transition state of oxygen in-diffusion at the Ni–Si-terminated NiSi(010) surface, axes b < a < c, the most weakly bound atom of an adsorbed layer of 10.4 O atoms/nm² (6 per cell), with the others left on the surface, between its most stable site up to 2.15 Å deep and that 2.15 to 4.3 Å deep by rev-vdW-DF2 -> frequency ν of the softer of the two O vibrations perpendicular to the diffusion path, host held fixed 492 cm^-1, frequency ν of the stiffer of the two O vibrations perpendicular to the diffusion path, host held fixed 669 cm^-1
atomic O on the Si-terminated C49-TiSi2(021) surface, axes a < c < b, the most weakly bound atom of an adsorbed layer of 9.8 O atoms/nm² (8 per cell), with the others left on the surface, most stable site by rev-vdW-DF2 (remark: the real surface would probably be partly covered by its own adatoms; the layer reconstructs the surface, and other reconstructions may be lower) -> wavenumber ν̃ of the lowest of three localised oxygen vibrations in a static lattice 286 cm^-1, wavenumber ν̃ of the second highest of three localised oxygen vibrations in a static lattice 348 cm^-1, frozen-host frequency of the hardest of the three vibrational modes of the oxygen atom 614 cm^-1
subsurface O_i below the stepped Ir(211) surface, 5.5 O/nm² adlayer (4 per cell), weakest-bound atom placed in its most stable position at most 2.15 Å beneath the surface, all others adsorbed by rev-vdW-DF2 -> wavenumber ν̃ of the lowest of three localised oxygen vibrations in a static lattice 508 cm^-1, wavenumber ν̃ of the second highest of three localised oxygen vibrations in a static lattice 567 cm^-1, frozen-host frequency of the hardest of the three vibrational modes of the oxygen atom 619 cm^-1
subsurface O_i beneath Si/Ti-terminated TiSi(210), axes b < c < a, 1.0 O atoms/nm², most stable site up to 2.15 Å deep by rev-vdW-DF2 (remark: a host atom moved far off its site) -> wavenumber ν̃ of the lowest of three localised oxygen vibrations in a static lattice 258 cm^-1, wavenumber ν̃ of the second highest of three localised oxygen vibrations in a static lattice 515 cm^-1, frozen-host frequency of the hardest of the three vibrational modes of the oxygen atom 553 cm^-1
interstitial O in the subsurface of Sc-terminated ScSi(010), axes c < a < b, the most weakly bound atom of an adsorbed layer of 5.2 O atoms/nm² (3 per cell), with the others left on the surface, most stable site 2.15 to 4.3 Å deep by rev-vdW-DF2 (remark: metastable, as a structure with a displaced host atom lies lower) -> wavenumber ν̃ of the lowest of three localised oxygen vibrations in a static lattice 321 cm^-1, wavenumber ν̃ of the second highest of three localised oxygen vibrations in a static lattice 346 cm^-1, frozen-host frequency of the hardest of the three vibrational modes of the oxygen atom 397 cm^-1